At the ωB97M-V/C-PCM//B3LYP-D4 level, the aqueous cleavage of the Si-N bond of SiF3-NHCH3 (a cluster model of SiCN) by HF with H3O⁺ (3 further explicit waters, etchant at 1 mol/L, its parts already together, associative path) (remark: this method missed its lab check; no saddle was found, so a constrained structure stands in for it) shows a Gibbs energy of the second transition state relative to the separated reactants (Si-F forms and H transfer, 25 °C) of -29.9 kJ/mol.
According to harmonic transition-state theory on RPBE//rev-vdW-DF2, the reaction TiCpCl3* + H* → TiCpCl2* + HCl* on Al-terminated Al3Ti(110) precovered with 17.1 H per nm² (1.4 nm² cell) (remark: the layer rearranges into a higher form than its reference, and a lower one may exist; the search may have missed a lower arrangement of the layer; may be too fast, as any rise to the separated fragments isn't counted) has a log10 of the forward rate constant in s⁻¹ (200 °C, per site at unit coverages) of -9.9, a log10 of the forward rate constant in s⁻¹ (300 °C, per site at unit coverages) of -5.8 and a log10 of the forward rate constant in s⁻¹ (400 °C, per site at unit coverages) of -2.9.